Simulation summary

Task: estimate the PBE0-D3(BJ)//ωB97X-D3(BJ) result for the gas-phase DI channel e⁻ + CF3OCF=CF2 → 2e⁻ + CF2OCFCF2 + F⁺ (parent molecule: perfluoro(methyl vinyl ether)).
Answer: 0 K thermochemical threshold energy 22.72 eV